First-principles data

With r2SCAN+rVV10, we obtain for P42/nmc tetragonal HfO2, Mg on 3.12% of cation sites, compensating O vacancies on 1.56% of O sites (Hf31MgO63 SQS supercell, one configuration, matched to the polar phase's (001) plane at 0% biaxial strain, own lowest-energy orientation) (remark: not checked against measurements; the tetragonal cell is distorted, and is tetragonal only on average; the atoms moved further after the cell was relaxed, which leaves some stress) a one third of the trace of the optical dielectric tensor of 4.65.
Calculations on t-phase (P42/nmc) Hf0.25Zr0.75O2 with an uncompensated O-vacancy concentration of 1.56% of O sites (stress-free, Zr24Hf8O63 SQS supercell, one configuration) with HSE06 (remark: not checked against measurements) yield a one third of the trace of the optical dielectric tensor of 4.83.
With PBEsol, we obtain for lanthanum–aluminum co-doped tetragonal ZrO2 (P42/nmc), on 3.12% and 3.12% of cation sites respectively, with 1.56% of O sites vacant as compensation (stress-free, Zr30LaAlO63 SQS supercell, one configuration) (remark: not checked against measurements) a one third of the trace of the optical dielectric tensor of 5.48.
Calculations on tetragonal (P42/nmc) ZrO2 co-doped with 12.5 at.% Y and 6.25 at.% W (cation basis) (stress-free, Zr26Y4W2O64 SQS supercell, one configuration) with HSE06 (remark: not checked against measurements; the tetragonal cell is distorted, and is tetragonal only on average) yield a one third of the trace of the optical dielectric tensor of 4.65.
Calculations on monoclinic (P21/c) HfO2 with Ca on 3.12% of the cation sites and Nb on 6.25% of the cation sites (stress-free, one quasi-random Hf29Nb2CaO64 cell) with HSE06 (remark: not checked against measurements) yield a one third of the trace of the optical dielectric tensor of 4.33.
With LDA, we obtain for polar orthorhombic (Pca21) HfO2 with Al on 12.5% of the cation sites, Ti on 6.25% of the cation sites and compensating vacancies on 3.12% of the O sites (stress-free, one quasi-random Hf26Al4Ti2O62 cell) (remark: not checked against measurements) a one third of the trace of the optical dielectric tensor of 5.06.
Calculations on ZrO2 in the tetragonal P42/nmc phase with 3.12% anion-site N substitution and compensating vacancies on 1.56% of the O sites (lattice-matched to the (111) plane of the polar phase at 0% biaxial strain, in its own lowest-energy orientation, Zr32O61N2 supercell) with r2SCAN (remark: not checked against measurements) yield a one third of the trace of the optical dielectric tensor of 5.18.
With r2SCAN, we obtain for Al,Y-codoped m-ZrO2 (P21/c), 3.12% Al and 3.12% Y per cation site, compensating V_O on 1.56% of O sites (stress-free, Zr30AlYO63 SQS supercell, one configuration) (remark: not checked against measurements) a one third of the trace of the optical dielectric tensor of 4.77.
Calculations on Sn-doped t-ZrO2 (P42/nmc) with 6.25% cation substitution and 3.12% of O sites vacant, the vacancies left uncompensated (stress-free, Zr30Sn2O62 SQS supercell, one configuration) with r2SCAN (remark: not checked against measurements) yield a one third of the trace of the optical dielectric tensor of 5.23.
Calculations on ZrO2:Ti (3.12 cat%) in the monoclinic P21/c phase (stress-free, Zr31TiO64 SQS supercell, one configuration) with r2SCAN+rVV10 (remark: not checked against measurements) yield a one third of the trace of the optical dielectric tensor of 4.95.
Calculations on monoclinic (P21/c) Hf0.25Zr0.75O2 with Gd on 12.5% of the cation sites and compensating vacancies on 3.12% of the O sites (stress-free, one quasi-random Zr21Hf7Gd4O62 cell) with r2SCAN+rVV10 (remark: not checked against measurements) yield a one third of the trace of the optical dielectric tensor of 4.68.
With r2SCAN, we obtain for tetragonal (P42/nmc) Hf0.5Zr0.5O2 with Se on 3.12% of the anion sites (stress-free, Hf16Zr16O62Se2 SQS supercell, one configuration) (remark: not checked against measurements; the tetragonal cell is distorted, and is tetragonal only on average) a one third of the trace of the optical dielectric tensor of 5.06.
Calculations on the tetragonal (P42/nmc) phase of ZrO2 with cation-site Nb on 12.5% of cation sites and anion-site N on 6.25% of anion sites (stress-free, Zr28Nb4O60N4 SQS supercell, one configuration) with LDA (remark: not checked against measurements) yield a one third of the trace of the optical dielectric tensor of 6.01.
Calculations on t-phase HfO2 (P42/nmc) with 12.5 cation % Al filled layer by layer into adjacent cation planes stacked along [010] of the polar phase and compensating vacancies at 3.12% of the O positions (fully relaxed Hf28Al4O62 supercell) with r2SCAN (remark: not checked against measurements; the tetragonal cell is distorted, and is tetragonal only on average) yield a one third of the trace of the optical dielectric tensor of 4.53.
Calculations on Al–Gd co-doped polar o-phase Hf0.5Zr0.5O2 (Pca2_1) with Al on 6.25% and Gd on 6.25% of cation sites, compensated by vacancies on 3.12% of O sites (stress-free, Hf14Zr14Al2Gd2O62 SQS supercell, one configuration) with r2SCAN (remark: not checked against measurements) yield a one third of the trace of the optical dielectric tensor of 4.72.
With r2SCAN, we obtain for monoclinic P21/c HfO2 with 3.12% cation-site Mn doping and 1.56% of O sites vacant for charge compensation (stress-free, Hf31MnO63 SQS supercell, one configuration) (remark: not checked against measurements) a one third of the trace of the optical dielectric tensor of 4.53.
Calculations on polar orthorhombic Hf0.5Zr0.5O2 (space group 29) with cation-site Be at 6.25% and compensating O vacancies on 3.12% of the O sublattice (stress-free, Hf15Zr15Be2O62 SQS supercell, one configuration) with PBEsol (remark: not checked against measurements) yield a one third of the trace of the optical dielectric tensor of 5.12.
Calculations on P42/nmc tetragonal ZrO2, Er on 6.25% of cation sites, compensating O vacancies on 1.56% of O sites (Zr30Er2O63 SQS supercell, one configuration, matched to the polar phase's (111) plane at +2% biaxial strain, own lowest-energy orientation) with LDA (remark: not checked against measurements; the tetragonal cell is distorted, and is tetragonal only on average) yield a one third of the trace of the optical dielectric tensor of 5.42.
With r2SCAN+rVV10, we obtain for polar orthorhombic ZrO2 (space group 29) with cation-site Ga at 12.5% and compensating O vacancies on 3.12% of the O sublattice ((001) growth plane, 0% biaxial strain, disorder represented by a single quasi-random Zr28Ga4O62 supercell) (remark: not checked against measurements; the polar phase is strongly distorted) a one third of the trace of the optical dielectric tensor of 4.87.
With PBEsol, we obtain for monoclinic P21/c HfO2 with 3.12% cation-site Ca doping and 1.56% of O sites vacant for charge compensation (stress-free, Hf31CaO63 SQS supercell, one configuration) (remark: not checked against measurements) a one third of the trace of the optical dielectric tensor of 4.88.
With r2SCAN, we obtain for monoclinic P21/c HfO2 with 12.5% cation-site Lu doping and 3.12% of O sites vacant for charge compensation (stress-free, Hf28Lu4O62 SQS supercell, one configuration) (remark: not checked against measurements) a one third of the trace of the optical dielectric tensor of 4.41.
Calculations on monoclinic P21/c Hf0.5Zr0.5O2 with 6.25% cation-site Ca doping and 3.12% of O sites vacant for charge compensation (stress-free, Hf15Zr15Ca2O62 SQS supercell, one configuration) with LDA (remark: not checked against measurements) yield a one third of the trace of the optical dielectric tensor of 4.99.
With PBEsol, we obtain for the tetragonal (P42/nmc) phase of HfO2 with cation-site Al on 3.12% of cation sites and anion-site F on 1.56% of anion sites (stress-free, Hf31AlO63F SQS supercell, one configuration) (remark: not checked against measurements; the tetragonal cell is distorted, and is tetragonal only on average; the atoms moved further after the cell was relaxed, which leaves some stress) a one third of the trace of the optical dielectric tensor of 5.03.
Calculations on Y–Gd co-doped polar o-phase Hf0.5Zr0.5O2 (Pca2_1) with Y on 6.25% and Gd on 6.25% of cation sites, compensated by vacancies on 3.12% of O sites (stress-free, Hf14Zr14Y2Gd2O62 SQS supercell, one configuration) with r2SCAN+rVV10 (remark: not checked against measurements) yield a one third of the trace of the optical dielectric tensor of 4.74.
Calculations on Al,Sc-codoped m-Hf0.5Zr0.5O2 (P21/c), 3.12% Al and 3.12% Sc per cation site, compensating V_O on 1.56% of O sites (stress-free, Hf15Zr15AlScO63 SQS supercell, one configuration) with r2SCAN+rVV10 (remark: not checked against measurements) yield a one third of the trace of the optical dielectric tensor of 4.67.
Calculations on niobium and nitrogen co-doped monoclinic ZrO2 (P21/c) with cation-site and anion-site dopant fractions of 3.12% and 1.56% respectively (stress-free, Zr31NbO63N SQS supercell, one configuration) with LDA (remark: not checked against measurements) yield a one third of the trace of the optical dielectric tensor of 5.42.
Calculations on tetragonal (P42/nmc) Hf0.5Zr0.5O2 co-doped with 6.25 at.% In and 6.25 at.% Ta (cation basis) (stress-free, Hf14Zr14In2Ta2O64 SQS supercell, one configuration) with LDA (remark: not checked against measurements) yield a one third of the trace of the optical dielectric tensor of 5.41.
Calculations on ZrO2:Si (12.5 cat%) in the monoclinic P21/c phase (stress-free, Zr28Si4O64 SQS supercell, one configuration) with r2SCAN+rVV10 (remark: not checked against measurements; the monoclinic phase is strongly distorted; a more distorted form of the stress-free monoclinic phase is lower) yield a one third of the trace of the optical dielectric tensor of 4.71.
Calculations on polar orthorhombic (Pca21) ZrO2 with Gd on 12.5% of the cation sites, Ti on 6.25% of the cation sites and compensating vacancies on 3.12% of the O sites (stress-free, one quasi-random Zr26Gd4Ti2O62 cell) with r2SCAN (remark: not checked against measurements; the polar phase is strongly distorted) yield a one third of the trace of the optical dielectric tensor of 4.97.
With r2SCAN, we obtain for P42/nmc tetragonal HfO2, Co on 9.38% of cation sites, compensating O vacancies on 4.69% of O sites (stress-free, Hf29Co3O61 SQS supercell, one configuration) (remark: not checked against measurements; the tetragonal cell is distorted, and is tetragonal only on average) a one third of the trace of the optical dielectric tensor of 4.69.
With r2SCAN, we obtain for Ge-doped tetragonal Hf0.25Zr0.75O2 (P42/nmc) with 6.25% of the cation sites substituted (stress-free, Zr23Hf7Ge2O64 SQS supercell, one configuration) (remark: not checked against measurements; the cell is held, and may deform if free) a one third of the trace of the optical dielectric tensor of 4.93.
Calculations on P42/nmc tetragonal ZrO2, Ga on 6.25% of cation sites, compensating O vacancies on 1.56% of O sites (Zr30Ga2O63 SQS supercell, one configuration, matched to the polar phase's (001) plane at -1% biaxial strain, own lowest-energy orientation) with r2SCAN (remark: not checked against measurements) yield a one third of the trace of the optical dielectric tensor of 4.99.